Calculated properties

Task: estimate the r2SCAN+rVV10 result for HfO2 (10-1) [P2_1/c]/BaTe2 (112) [I4/mcm].
Answer: work of separation 1.10 J/m², shortest distance across 2.52 Å and interface dipole 0.0201 eV

Task: estimate the r2SCAN+rVV10 result for Y6WO12 (10-11) [R-3]/AlF3 (0001) [R-3c].
Answer: work of separation 2.35 J/m², shortest distance across 1.75 Å and interface dipole -3.72 eV

Task: estimate the r2SCAN+rVV10 result for Co2Al9 (001) [P2_1/c]/LaPd3 (100) [Pm-3m], coincidence cell 2.
Answer: work of separation 4.67 J/m², shortest distance across 2.53 Å and contact potential -0.768 eV

Task: estimate the r2SCAN+rVV10 result for Pb2O3 (100) [P2_1/c]/Si3N4 (10-10) [P6_3/m].
Answer: work of separation 1.74 J/m², shortest distance across 1.61 Å and interface dipole -1.26 eV

Q: What does r2SCAN+rVV10 give for P21/c La2Si2O7(011) on F-43m SiC(110)?
A: The work of separation is 1.13 J/m², the shortest distance across is 1.64 Å and the interface dipole is -2.91 eV.

Task: estimate the r2SCAN+rVV10 result for P-3m1 SnSe2(0001) on F-43m GaP(111)B.
Answer: work of separation 0.721 J/m², shortest distance across 2.24 Å and interface dipole -0.156 eV

Q: What does r2SCAN+rVV10 give for Fe2B (101) [I4/mcm]/RbErS2 (10-11) [R-3m] (remark: this method failed a lab check: work of separation)?
A: The work of separation is 0.867 J/m².

Task: estimate the r2SCAN+rVV10 result for Er (0001) [P6_3/mmc]/RuAl2 (001) [Fddd] (remark: this method failed a lab check: work of separation).
Answer: work of separation 3.31 J/m²

Task: estimate the r2SCAN+rVV10 result for ZrIr3 (100) [Pm-3m]/Ti (10-11) [P6_3/mmc].
Answer: work of separation 7.03 J/m², shortest distance across 2.41 Å and contact potential 1.09 eV

Task: estimate the r2SCAN+rVV10 result for NbRh3 (111) [Pm-3m]/Cu (111) [Fm-3m], coincidence cell 3.
Answer: work of separation 3.87 J/m², shortest distance across 2.44 Å and contact potential 0.330 eV

Q: What does r2SCAN+rVV10 give for Pt5Se4 (001) [P2_1/c]/CaH2 (100) [Pnma] (remark: this method failed a lab check: work of separation)?
A: The work of separation is 1.27 J/m².

Task: estimate the r2SCAN+rVV10 result for CaAg (010) [Cmcm]/Ba2ZnAs2 (010) [Ibam] (remark: this method failed a lab check: work of separation).
Answer: work of separation 0.581 J/m²

Q: What does r2SCAN+rVV10 give for TeO2 (101) [P4_12_12]/Ba2SnO4 (001) [I4/mmm]?
A: The work of separation is 0.848 J/m², the shortest distance across is 1.93 Å and the interface dipole is 2.20 eV.

Task: estimate the r2SCAN+rVV10 result for GeTe (110) [Fm-3m]/LaAlO3 (11-20) [R-3c].
Answer: work of separation 0.613 J/m², shortest distance across 1.95 Å and interface dipole 0.633 eV

Task: estimate the r2SCAN+rVV10 result for MoC (11-20) [P-6m2]/MoO2 (101) [P4_2/mnm].
Answer: work of separation 4.00 J/m² and shortest distance across 2.07 Å

Q: What does r2SCAN+rVV10 give for Cu3Au (111) [Pm-3m]/Au (111) [Fm-3m]?
A: The work of separation is 2.57 J/m², the shortest distance across is 2.68 Å and the contact potential is -0.0915 eV.